When ordered MgS0.25Te0.75 [Cm] is calculated with PBEsol, the transverse speed of sound in a polycrystal is 1.914 km/s and the elastic Debye temperature is 205.7 K.
We ran HSE06 on Zn5Co [R32] and found that its density of states within about 0.2 eV of the Fermi level is 0.250 states/eV per atom.
We ran r2SCAN on ZnAuHf [P-6m2] and found that its phonon-limited resistivity at 300 K is 39.1 μΩ cm.
We ran HSE06 on AlMn3Cr2 [P4/mmm] (remark: without LO-TO splitting) and found that its highest zone-center phonon is 442 cm⁻¹.
We ran optB88-vdW on In2CuAg [Amm2] (remark: doubtful) and found that its mean Fermi velocity is 11.29 10⁵ m/s.
We ran HSE06 on Al3NiCo2 [P4/mmm] and found that its formation energy is -0.52 eV per atom.
We ran HSE06 on Al3AgSc3Ge2 [P-62m] (remark: doubtful: it includes the strain energy of another functional's geometry) and found that its formation energy is -0.61 eV per atom.
We ran HSE06 on PbCdAu2S2Se2 [Fmm2] and found that its formation energy is -0.18 eV per atom.